{"compound": "orthorhombic intermetallic YPd", "space_group": "Cmcm", "method": "r²SCAN", "remark": "metallic, and in good metals electrons carry most of the heat", "κ_el at 300 K from the Wiedemann–Franz relation [W m⁻¹ K⁻¹]": 47, "ratio of bulk modulus to shear modulus": 3.20, "longitudinal acoustic velocity [km s⁻¹]": 4.16, "v_t [km s⁻¹]": 1.95, "Debye-averaged speed of sound [km s⁻¹]": 2.20, "Debye temperature [K]": 232, "κ_ph,min [W m⁻¹ K⁻¹]": 0.57}
{"compound": "hexagonal Nb5Ge3B", "space_group": "P6_3/mcm", "method": "r²SCAN", "remark": "metallic, and in good metals electrons carry most of the heat", "κ_el at 300 K from the Wiedemann–Franz relation [W m⁻¹ K⁻¹]": 16, "ratio of bulk modulus to shear modulus": 1.66, "longitudinal acoustic velocity [km s⁻¹]": 6.56, "v_t [km s⁻¹]": 3.79, "Debye-averaged speed of sound [km s⁻¹]": 4.21, "Debye temperature [K]": 504, "κ_ph,min [W m⁻¹ K⁻¹]": 1.3}
{"compound": "tetragonal intermetallic IrPd3In4", "space_group": "P4/mmm", "method": "r²SCAN", "remark": "metallic, and in good metals electrons carry most of the heat", "κ_el at 300 K from the Wiedemann–Franz relation [W m⁻¹ K⁻¹]": 60, "ratio of bulk modulus to shear modulus": 3.56, "longitudinal acoustic velocity [km s⁻¹]": 4.18, "v_t [km s⁻¹]": 1.89, "Debye-averaged speed of sound [km s⁻¹]": 2.13, "Debye temperature [K]": 245, "κ_ph,min [W m⁻¹ K⁻¹]": 0.66}
{"compound": "tetragonal intermetallic LaZn3Ga", "space_group": "I4mm", "method": "r²SCAN", "remark": "metallic, and in good metals electrons carry most of the heat", "κ_el at 300 K from the Wiedemann–Franz relation [W m⁻¹ K⁻¹]": 43, "ratio of bulk modulus to shear modulus": 1.60, "longitudinal acoustic velocity [km s⁻¹]": 4.56, "v_t [km s⁻¹]": 2.66, "Debye-averaged speed of sound [km s⁻¹]": 2.95, "Debye temperature [K]": 327, "κ_ph,min [W m⁻¹ K⁻¹]": 0.76}
{"compound": "tetragonal titanium zinc germanide (TiZn2Ge)", "space_group": "P4/mmm", "method": "r²SCAN", "remark": "metallic, and in good metals electrons carry most of the heat", "κ_el at 300 K from the Wiedemann–Franz relation [W m⁻¹ K⁻¹]": 74, "ratio of bulk modulus to shear modulus": 1.68, "longitudinal acoustic velocity [km s⁻¹]": 5.45, "v_t [km s⁻¹]": 3.14, "Debye-averaged speed of sound [km s⁻¹]": 3.49, "Debye temperature [K]": 424, "κ_ph,min [W m⁻¹ K⁻¹]": 1.1}
{"compound": "Sc3GeSe2", "space_group": "Immm", "method": "r²SCAN", "remark": "metallic, and in good metals electrons carry most of the heat", "κ_el at 300 K from the Wiedemann–Franz relation [W m⁻¹ K⁻¹]": 37, "ratio of bulk modulus to shear modulus": 1.47, "longitudinal acoustic velocity [km s⁻¹]": 5.71, "v_t [km s⁻¹]": 3.41, "Debye-averaged speed of sound [km s⁻¹]": 3.78, "Debye temperature [K]": 410, "κ_ph,min [W m⁻¹ K⁻¹]": 0.93}
{"compound": "VMo2", "space_group": "Cmcm", "method": "r²SCAN", "remark": "metallic, and in good metals electrons carry most of the heat", "κ_el at 300 K from the Wiedemann–Franz relation [W m⁻¹ K⁻¹]": 130, "ratio of bulk modulus to shear modulus": 2.47, "longitudinal acoustic velocity [km s⁻¹]": 6.49, "v_t [km s⁻¹]": 3.32, "Debye-averaged speed of sound [km s⁻¹]": 3.72, "Debye temperature [K]": 452, "κ_ph,min [W m⁻¹ K⁻¹]": 1.2}
{"compound": "cubic intermetallic HfPdCuIn", "space_group": "F-43m", "method": "r²SCAN", "remark": "metallic, and in good metals electrons carry most of the heat", "κ_el at 300 K from the Wiedemann–Franz relation [W m⁻¹ K⁻¹]": 30, "ratio of bulk modulus to shear modulus": 3.43, "longitudinal acoustic velocity [km s⁻¹]": 4.25, "v_t [km s⁻¹]": 1.95, "Debye-averaged speed of sound [km s⁻¹]": 2.19, "Debye temperature [K]": 255, "κ_ph,min [W m⁻¹ K⁻¹]": 0.69}
{"compound": "MgZn2-type CaCd2", "method": "r²SCAN", "remark": "metallic, and in good metals electrons carry most of the heat", "κ_el at 300 K from the Wiedemann–Franz relation [W m⁻¹ K⁻¹]": 38, "ratio of bulk modulus to shear modulus": 1.67, "longitudinal acoustic velocity [km s⁻¹]": 3.77, "v_t [km s⁻¹]": 2.17, "Debye-averaged speed of sound [km s⁻¹]": 2.41, "Debye temperature [K]": 246, "κ_ph,min [W m⁻¹ K⁻¹]": 0.53}
{"compound": "Tb2Ni2Al", "space_group": "Immm", "method": "r²SCAN", "remark": "metallic, and in good metals electrons carry most of the heat", "κ_el at 300 K from the Wiedemann–Franz relation [W m⁻¹ K⁻¹]": 25, "ratio of bulk modulus to shear modulus": 2.60, "longitudinal acoustic velocity [km s⁻¹]": 4.21, "v_t [km s⁻¹]": 2.12, "Debye-averaged speed of sound [km s⁻¹]": 2.38, "Debye temperature [K]": 267, "κ_ph,min [W m⁻¹ K⁻¹]": 0.67}
{"compound": "cubic intermetallic ScMgNi4", "space_group": "F-43m", "method": "r²SCAN", "remark": "metallic, and in good metals electrons carry most of the heat", "κ_el at 300 K from the Wiedemann–Franz relation [W m⁻¹ K⁻¹]": 60, "ratio of bulk modulus to shear modulus": 2.04, "longitudinal acoustic velocity [km s⁻¹]": 6.19, "v_t [km s⁻¹]": 3.37, "Debye-averaged speed of sound [km s⁻¹]": 3.76, "Debye temperature [K]": 476, "κ_ph,min [W m⁻¹ K⁻¹]": 1.3}
{"compound": "Hf4C3O", "space_group": "Cmmm", "method": "r²SCAN", "remark": "metallic, and in good metals electrons carry most of the heat", "κ_el at 300 K from the Wiedemann–Franz relation [W m⁻¹ K⁻¹]": 48, "ratio of bulk modulus to shear modulus": 1.35, "longitudinal acoustic velocity [km s⁻¹]": 6.10, "v_t [km s⁻¹]": 3.73, "Debye-averaged speed of sound [km s⁻¹]": 4.11, "Debye temperature [K]": 531, "κ_ph,min [W m⁻¹ K⁻¹]": 1.4}
{"compound": "Gd2CCl", "space_group": "R-3m", "method": "r²SCAN", "remark": "metallic, and in good metals electrons carry most of the heat", "electronic contribution to the thermal conductivity (WF law, PBEsol, 300 K) [W m⁻¹ K⁻¹]": 24, "ratio of bulk modulus to shear modulus": 1.52, "longitudinal acoustic velocity [km s⁻¹]": 4.29, "v_t [km s⁻¹]": 2.54, "Debye-averaged speed of sound [km s⁻¹]": 2.81, "Debye temperature [K]": 307, "κ_ph,min [W m⁻¹ K⁻¹]": 0.70}
{"compound": "orthorhombic intermetallic SrMgAgAl2", "space_group": "Imm2", "method": "r²SCAN", "remark": "metallic, and in good metals electrons carry most of the heat", "κ_el at 300 K from the Wiedemann–Franz relation [W m⁻¹ K⁻¹]": 50, "ratio of bulk modulus to shear modulus": 1.83, "longitudinal acoustic velocity [km s⁻¹]": 4.85, "v_t [km s⁻¹]": 2.73, "Debye-averaged speed of sound [km s⁻¹]": 3.03, "Debye temperature [K]": 316, "κ_ph,min [W m⁻¹ K⁻¹]": 0.70}
{"compound": "Ti2NiIrCu2Al2", "space_group": "P-4m2", "method": "r²SCAN", "remark": "metallic, and in good metals electrons carry most of the heat", "κ_el at 300 K from the Wiedemann–Franz relation [W m⁻¹ K⁻¹]": 12, "ratio of bulk modulus to shear modulus": 2.86, "longitudinal acoustic velocity [km s⁻¹]": 5.67, "v_t [km s⁻¹]": 2.77, "Debye-averaged speed of sound [km s⁻¹]": 3.11, "Debye temperature [K]": 389, "κ_ph,min [W m⁻¹ K⁻¹]": 1.1}
{"compound": "tetragonal LaRu2SiAs", "space_group": "I4mm", "method": "r²SCAN", "remark": "metallic, and in good metals electrons carry most of the heat", "κ_el at 300 K from the Wiedemann–Franz relation [W m⁻¹ K⁻¹]": 29, "ratio of bulk modulus to shear modulus": 1.54, "longitudinal acoustic velocity [km s⁻¹]": 5.44, "v_t [km s⁻¹]": 3.21, "Debye-averaged speed of sound [km s⁻¹]": 3.55, "Debye temperature [K]": 402, "κ_ph,min [W m⁻¹ K⁻¹]": 0.95}
{"compound": "HfZrMoPd", "space_group": "P4mm", "method": "r²SCAN", "remark": "metallic, and in good metals electrons carry most of the heat", "κ_el at 300 K from the Wiedemann–Franz relation [W m⁻¹ K⁻¹]": 36, "ratio of bulk modulus to shear modulus": 2.96, "longitudinal acoustic velocity [km s⁻¹]": 4.61, "v_t [km s⁻¹]": 2.22, "Debye-averaged speed of sound [km s⁻¹]": 2.50, "Debye temperature [K]": 283, "κ_ph,min [W m⁻¹ K⁻¹]": 0.73}
{"compound": "hexagonal Sc4C2SbSe", "space_group": "P-6m2", "method": "r²SCAN", "remark": "metallic, and in good metals electrons carry most of the heat", "electronic thermal conductivity at 300 K from the Wiedemann–Franz law (PBEsol+SOC) [W m⁻¹ K⁻¹]": 12, "ratio of bulk modulus to shear modulus": 1.53, "longitudinal acoustic velocity [km s⁻¹]": 6.61, "v_t [km s⁻¹]": 3.91, "Debye-averaged speed of sound [km s⁻¹]": 4.33, "Debye temperature [K]": 499, "κ_ph,min [W m⁻¹ K⁻¹]": 1.2}
{"compound": "tetragonal intermetallic CaHfTiPt2", "space_group": "I-4m2", "method": "r²SCAN", "remark": "metallic, and in good metals electrons carry most of the heat", "κ_el at 300 K from the Wiedemann–Franz relation [W m⁻¹ K⁻¹]": 30, "ratio of bulk modulus to shear modulus": 2.98, "longitudinal acoustic velocity [km s⁻¹]": 4.12, "v_t [km s⁻¹]": 1.99, "Debye-averaged speed of sound [km s⁻¹]": 2.23, "Debye temperature [K]": 239, "κ_ph,min [W m⁻¹ K⁻¹]": 0.58}
{"compound": "tetragonal intermetallic HfPd2Cu", "space_group": "I4/mmm", "method": "r²SCAN", "remark": "metallic, and in good metals electrons carry most of the heat", "κ_el at 300 K from the Wiedemann–Franz relation [W m⁻¹ K⁻¹]": 70, "ratio of bulk modulus to shear modulus": 2.66, "longitudinal acoustic velocity [km s⁻¹]": 4.68, "v_t [km s⁻¹]": 2.35, "Debye-averaged speed of sound [km s⁻¹]": 2.63, "Debye temperature [K]": 316, "κ_ph,min [W m⁻¹ K⁻¹]": 0.85}
{"compound": "Sc2Pd2Zn", "space_group": "Immm", "method": "r²SCAN", "remark": "metallic, and in good metals electrons carry most of the heat", "κ_el at 300 K from the Wiedemann–Franz relation [W m⁻¹ K⁻¹]": 27, "ratio of bulk modulus to shear modulus": 3.24, "longitudinal acoustic velocity [km s⁻¹]": 4.87, "v_t [km s⁻¹]": 2.28, "Debye-averaged speed of sound [km s⁻¹]": 2.56, "Debye temperature [K]": 291, "κ_ph,min [W m⁻¹ K⁻¹]": 0.76}
{"compound": "tetragonal intermetallic ScZnGa5", "space_group": "P4/mmm", "method": "r²SCAN", "remark": "metallic, and in good metals electrons carry most of the heat", "κ_el at 300 K from the Wiedemann–Franz relation [W m⁻¹ K⁻¹]": 32, "ratio of bulk modulus to shear modulus": 3.58, "longitudinal acoustic velocity [km s⁻¹]": 4.03, "v_t [km s⁻¹]": 1.82, "Debye-averaged speed of sound [km s⁻¹]": 2.05, "Debye temperature [K]": 235, "κ_ph,min [W m⁻¹ K⁻¹]": 0.63}
{"compound": "hexagonal Hf4GaGeC2", "space_group": "P-6m2", "method": "r²SCAN", "remark": "metallic, and in good metals electrons carry most of the heat", "κ_el at 300 K from the Wiedemann–Franz relation [W m⁻¹ K⁻¹]": 30, "ratio of bulk modulus to shear modulus": 1.44, "longitudinal acoustic velocity [km s⁻¹]": 5.15, "v_t [km s⁻¹]": 3.09, "Debye-averaged speed of sound [km s⁻¹]": 3.42, "Debye temperature [K]": 404, "κ_ph,min [W m⁻¹ K⁻¹]": 0.99}
{"compound": "hexagonal magnesium indium nitride (Mg2InN)", "space_group": "P6_3/mmc", "method": "r²SCAN", "remark": "metallic, and in good metals electrons carry most of the heat", "κ_el at 300 K from the Wiedemann–Franz relation [W m⁻¹ K⁻¹]": 18, "ratio of bulk modulus to shear modulus": 2.90, "longitudinal acoustic velocity [km s⁻¹]": 4.71, "v_t [km s⁻¹]": 2.29, "Debye-averaged speed of sound [km s⁻¹]": 2.57, "Debye temperature [K]": 298, "κ_ph,min [W m⁻¹ K⁻¹]": 0.78}